| Crystal | Space group | System | Method | Remark | Result |
|---|---|---|---|---|---|
| Ni2Si | Pnma | interstitial B | r²SCAN | not checked against measurements | relative formation energy of B (most stable site = 0) under extreme Ni-rich conditions, at which a native defect forms at no energy cost 2.51 eV; relative formation energy of B (most stable site = 0) under extreme Si-rich conditions, at which a native defect forms at no energy cost 0.64 eV; formation energy relative to the most stable B site, at the midpoint of the chemical potential range 1.39 eV |
| NiSi2 | Fm-3m, cubic | B atom occupying a Si lattice site (B_Si) | GGA-PBEsol | not checked against measurements; the real crystal may never be dilute in its defects | relative formation energy of B (most stable site = 0) under extreme Ni-rich conditions, at which a native defect forms at no energy cost 0.00 eV; relative formation energy of B (most stable site = 0) under extreme Si-rich conditions, at which a native defect forms at no energy cost 1.29 eV; formation energy relative to the most stable B site, at the midpoint of the chemical potential range 0.23 eV |
| W | Im-3m, cubic | B interstitial (B_i) | RPBE | not checked against measurements | defect formation energy relative to the lowest-energy B site 0.00 eV |